Computed values

Crystal  System  Method  Result
reactant adduct in the vapor-phase protolysis step Al(NH₂)₂F + NH₃ → Al(NH₂)₃ + HF  multiplicity = 1  ωB97X-D3(BJ)  Al-F internuclear distance for the bond broken in going from reactants to products 1.69 angstrom; MBO of the Al–F bond that breaks in the reaction 1.02; H-N internuclear distance for the bond broken in going from reactants to products 1.02 angstrom; MBO of the H–N bond that breaks in the reaction 0.96; distance between the Al and N atoms that become bonded in the reaction 2.04 angstrom; bond order (Mayer) of the Al–N bond formed on going from reactants to products 0.53
the reactant complex of the gas-phase ligand exchange W(CH3)2F4 + Al(CH3)3 → W(CH3)3F3 + Al(CH3)2F  singlet  ωB97X-D3(BJ)  distance between the Al and F atoms that become bonded in the reaction 1.97 angstrom; bond order (Mayer) of the Al–F bond formed on going from reactants to products 0.32
protolytic elimination of CH₄ from Al(CH₃)ClF + HF to form AlClF₂ in the gas phase  -  ωB97X-D3(BJ)  length of the newly formed Al–F bond in the first product 1.64 angstrom; Mayer bond order of the new Al-F bond in the first product 1.15; Hirshfeld charge q(Al) in the first product 0.75 e; H-C distance (new bond, second product) 1.10 angstrom; Mayer bond order of the new H-C bond in the second product 1.00
the product complex of the gas-phase ligand exchange Ga(CH3)2F + Al(CH3)3 → Ga(CH3)3 + Al(CH3)2F  singlet  ωB97X-D3(BJ)  distance between the Al and F atoms that become bonded in the reaction 1.78 angstrom; bond order (Mayer) of the Al–F bond formed on going from reactants to products 0.67
AlHF₂ + SiH₄ → AlH₂F + SiH₃F (gas-phase ligand exchange)  -  ωB97X-D3(BJ)  length of the reacting Al–F bond in the first reactant 1.65 angstrom; MBO of the reacting Al–F bond in reactant 1 1.11; first reactant's Hirshfeld charge on aluminum 0.72 e; length of the silicon–hydrogen bond that reacts in the second reactant 1.48 angstrom; MBO of the reacting Si–H bond in reactant 2 0.96; q_Hirshfeld(Si) in reactant 2 0.29 e